| Compound | Space group | System | Functional | Remark | Result |
|---|---|---|---|---|---|
| hexagonal GaN | P63mc | WZ phase, relaxed [0001] tensile test, constant P = −2 GPa, σ and ε referenced to the hydrostatic state | r2SCAN meta-GGA | - | stiffness of the softest long-wavelength acoustic wave (at 12.5% tensile strain) 39.2 GPa |
| clean TiN(100) | - | reaction [C4H9S]* + ZrCl4 → Cl* + [C4H9S]ZrCl3 at a full inhibitor layer of butanethiol (bound by BuSH → C4H9S* + ½ H2; 5.6 per nm²), cell footprint 1.78 nm² | optB88-vdW//r²SCAN+rVV10 | not checked against measurements; from a constrained structure, not a true saddle; the reference layer relaxed to a lower form; the top may be a constrained point on the way into the layer | transition-state energy (relative to the separated reactants) 2.37 eV; activation barrier (from the adsorbed state) 2.82 eV |
| F_i defect in amorphous In-Ga-Zn oxide, cation ratio In:Ga:Zn = 3:2:1 | - | fluoride site in the -1 state, F–cation distances 2.04 Å (Ga) and 2.21 Å (In), E_F at the CB edge, ref. ½F2 | DD-PBE0 | a learned potential made the glass; not checked against measurements; one site in one model | formation energy (charge -1) -3.38 eV |
| clean GaAs(001)(2×4)-β2 | - | neutral Al atom on Ga's site, cell cross-section 2.55 nm² parallel to the surface | RPBE//r²SCAN+rVV10 | r2SCAN+rVV10 missed its lab check | segregation energy from the sixth atomic layer to the second atomic layer (a fourfold site) (negative if favourable) 0.04 eV; segregation energy from the sixth atomic layer to the second atomic layer (a threefold site) (negative if favourable) 0.29 eV; segregation energy from the sixth atomic layer to the fourth atomic layer (negative if favourable) -0.02 eV |
| indium-doped wurtzite GaN (33.3% of cation sites) | - | cell and ions relaxed to zero stress, one Ga32In16N48 SQS cell, single ferroelectric domain | r2SCAN meta-GGA | the same calculation in r2SCAN+rVV10 missed its lab check | piezoelectric constant d33 4.0 pm/V; piezoelectric constant d31 -2.0 pm/V; piezoelectric constant d15 -4.3 pm/V; piezoelectric constant d33,f of a clamped film (along c) 2.81 pm/V |
| gaseous NiI2 | - | name: nickel diiodide | B2GP-PLYP-D3(BJ)//ωB97X-D3(BJ) | not checked against measurements; not a one-electron transition, so may not be a spectrum's first strong band; probably a little low, as the bonds to iodine come out too short | vertical electron affinity 3.84 eV; anion vertical detachment energy 3.88 eV |
| the reaction AlH2I* → AlHI* + H* on Al-terminated Al3Ti(110) | - | - | harmonic transition-state theory on rev-vdW-DF2 | this method missed its lab check on barriers | log10 of the forward rate constant in s⁻¹ (200 °C) 9.4; log10 of the forward rate constant in s⁻¹ (300 °C) 10.2; log10 of the forward rate constant in s⁻¹ (400 °C) 10.7; log10 of the backward rate constant in s⁻¹ (300 °C, per site at unit coverages) 10.4; log10 of the reaction probability per collision from the gas (300 °C) 0.0 |
| Ru(0001) with one hcp-bound O atom per four top-layer Ru atoms (2×2 periodicity) | - | surface Ru atom (bonded to H, O and 9 Ru, and to N of the adsorbate; 0.9 Å below the adsorbate-free surface's top heavy atom) beside the adsorbed product of the step NH3 → NH2* + H* (NH3 dissociates at a bond to H), surface concentration Γ = 0.99 nm⁻² | r²SCAN+rVV10 | the product may have lower forms | bond length Ru-H 1.82 Å; bond length Ru-O 2.06 Å; shortest bond length Ru-Ru 2.59 Å; longest bond length Ru-Ru 2.91 Å; bond length Ru-N (to the adsorbate) 2.14 Å |
| wurtzite GaN with Lu on 8.33% of the cation sites | - | (0001) film at -2% biaxial strain, one quasi-random Ga44Lu4N48 cell | r²SCAN+rVV10 | - | density 6.754 g/cm³; effective polar phonon frequency (perpendicular to c) 569 cm-1; effective polar phonon frequency (along c) 536 cm-1 |
| near-interface regular Si-Si bond in Si4O5N2 on Si(001) | - | 1.0 Å into the Si from interface 1, total charge 0, reaction: among the atoms of Si-Si + HCl, a step that breaks Si-Si and Cl-H and forms Si-H, Si-Cl and Si-H | r²SCAN+rVV10 | one path at one site in one model; not checked against measurements | energy of the initial state relative to the neutral site alone and HCl in the gas -0.47 eV; energy of the final state relative to the neutral site alone and HCl in the gas -0.25 eV |
| InF3(01-12) | - | reaction In* + 3 F* + 2 Zn(C2H5)2(g) → In vacancy + InF(C2H5)2(g) + 2 ZnF(C2H5)(g) at a top In atom (originally bonded to 6 F), 1.17 nm² cell | RPBE//r²SCAN+rVV10 | r2SCAN+rVV10 missed its lab check on which materials etch | overall reaction energy per atom removed 2.25 eV |
| F impurity at the coincidence-matched Cu(111)/Ta(110) (bcc) heterointerface | - | Cu site, d = 0.2 Å from interface, 0.78 nm²/solute atom, surface cells 14:10, twist θ = 10.2°, ε(Ta) = 3.1% and -2.7% | r2SCAN meta-GGA | not checked against measurements; an idealized interface, with no sites tried inside the Ta; the solute relaxes over 1 Å off that site | segregation energy from a substitutional site in bulk Cu (negative if bound) -1.32 eV |
| dissociative electron ionisation of an isolated PtCl(CO) molecule into PtCl⁺, neutral CO and 2 outgoing electrons | - | - | CCSD(T)//ωB97X-D3(BJ) | not checked against measurements | thermochemical threshold energy at 0 K 12.13 eV |
| Ga-Zn-O in the amorphous phase (Ga:Zn at. ratio 2:1) | - | O atom (bonded to 2 Ga and 1 Zn; 3.06 Å from the defect) at interstitial H (charge -1; as a hydroxyl; nearest metals Zn at 2.6 Å, Zn at 2.6 Å, Zn at 2.6 Å, Zn at 2.7 Å and Zn at 2.7 Å) | r2SCAN meta-GGA | such values missed their lab check; a learned potential made the glass; metals trap two of the electrons, and in HSE06 such forms are almost never as stable as charge +1; includes a lasting rearrangement of the glass; the sign means little, as η is near 1 | quadrupole coupling C_Q of ¹⁷O 5.11 MHz; field-gradient asymmetry η 0.92 |
| Cp/Mo(111) | - | 1.55 nm² of surface per periodic cell | r²SCAN+rVV10//rev-vdW-DF2 | not checked against measurements | mean formation energy per adsorbate (5.2 per nm², against CH4(g) and H2(g)) 5.46 eV |
| Si–O bond cleavage in SiF3-OSi(OH)3 (a cluster model of SiO2) by H2SO4 in aqueous solution | - | microsolvated by 3 additional H2O, c(preassociated etchant) = 1 mol/L, associative path | PBE0-D3(BJ)/SMD//B3LYP-D4 | this method missed its lab check | Gibbs energy of the product complex relative to the separated reactants (25 °C) 37.7 kJ/mol |
| amorphous InGaZnO4 of low density (5.24 g/cm³) | - | defect-free, quenched sample 4 | r²SCAN ΔSCF | such values missed their lab check; a learned potential made the glass | change in the mean binding-energy difference O 1s less In 3d (relative to crystalline In2O3) 0.15 eV; change in the mean binding-energy difference O 1s less Ga 2p (relative to crystalline β-Ga2O3) -0.21 eV; change in the mean binding-energy difference O 1s less Zn 2p (relative to crystalline ZnO) -0.30 eV |
| CH3C(O)NCH2* + O* -> CH3C(O)NCH* + OH* on Ni (111) | - | - | harmonic transition-state theory on optB88-vdW//rev-vdW-DF2 | the same calculation in rev-vdW-DF2 missed its lab check on barriers | log10 of the forward rate constant in s⁻¹ (200 °C, per site at unit coverages) -0.9; log10 of the forward rate constant in s⁻¹ (300 °C, per site at unit coverages) 1.6; log10 of the forward rate constant in s⁻¹ (400 °C, per site at unit coverages) 3.4; log10 of the backward rate constant in s⁻¹ (300 °C, per site at unit coverages) 3.8 |
| perovskite modification of CaHfO3 | - | monodomain P21/c phase under (111) epitaxial strain of +2%, referred to pseudocubic axes a ≤ b ≤ c, fixed-strain response at 0 K | r²SCAN+rVV10 with PBEsol's Born charges and ε∞ | not checked against measurements | lowest principal static permittivity 24.4; middle principal static permittivity 25.1; highest principal static permittivity 42.5 |
| OH-terminated amorphous HfO2 (6.7 OH nm⁻²) | - | hexamethyldisilazane adsorbed, at a gas pressure of 10 Pa, in a 1.19 nm² simulation cell | transition-state theory on rev-vdW-DF2//r²SCAN+rVV10 | not checked against measurements; one patch of a glass that a learned potential made | log10 of the equilibrium fractional coverage by the intact molecule, ignoring reactions (250 °C) -6.7 |
| the gas-phase dissociative electron attachment e⁻ + AlH2(OSiH3) → AlH2⁻ + SiH3O | - | - | r²SCAN-D4//ωB97X-D3(BJ) | not checked against measurements | thermochemical threshold energy at 0 K 4.61 eV |
| Nb | - | Pd_{Nb} | DFT (PBEsol) | this method makes the host too soft in shear; this method missed its lab check | slope of the formation energy with tensile biaxial strain in the (110) plane 21 meV/%; slope of the formation energy with tensile strain under uniaxial stress along [100] 13 meV/% |
| non-crystalline In–Ga–Zn oxide with [In]:[Ga]:[Zn] = 2:1:1 | - | H atom (of a hydroxyl; nearest O at 0.980 and 1.88 Å; its O has Ga at 2.06 Å (which has 5 O), In at 2.12 Å (5 O), Zn at 2.21 Å (4 O)) at interstitial H (charge -1; as a hydroxyl; nearest metals In at 2.5 Å, Zn at 2.6 Å, Ga at 2.6 Å, In at 2.6 Å and In at 3.0 Å) | HSE06 on r²SCAN geometries | such values missed their lab check, which had only other elements; a learned potential made the glass; it may ionize in a larger cell; metals trap two of the electrons, and in HSE06 such forms are almost never as stable as charge +1; includes a lasting rearrangement of the glass | quadrupole coupling C_Q of ²H 0.252 MHz; field-gradient asymmetry η 0.01 |
| bare Si(100), with buckled dimers (p(2×2)) | - | surface Si atom (bonded to 3 Si, and to Ga of the adsorbate; 0.2 Å below the adsorbate-free surface's top heavy atom) beside reacted GaMe3 (split into C2H6Ga (on Si) and CH3 (on Si)), coverage 0.85 per nm² | r²SCAN ΔSCF on r²SCAN+rVV10 geometries | its lab check passed, but had no case like this; other products may be lower | core-level Si 2p3/2 binding energy (from the vacuum level of the adsorbate-free surface, calibrated to one measured line) 104.17 eV; core-level Si 2p3/2 binding-energy shift (relative to the substrate's own line) -0.08 eV; initial-state part of the Si 2p3/2 shift (relative to the substrate's own line) -0.12 eV; final-state (screening) part of the Si 2p3/2 shift (relative to the substrate's own line) 0.04 eV |